Computed values

## an SnS-type monolayer of Pb2SeTe (Pb and Se above, Pb and Te below), uniform polarization reversal at fixed lattice, s is the path length over all atoms
r2SCAN+rVV10 results
remark: not checked against measurements
E_rel at s = 0.46 Å (reference: s = 0): 4.0 meV per 4-atom cell
E_rel at s = 0.52 Å (reference: s = 0): 1.8 meV per 4-atom cell
E_rel at s = 0.6 Å (reference: s = 0): 0.0 meV per 4-atom cell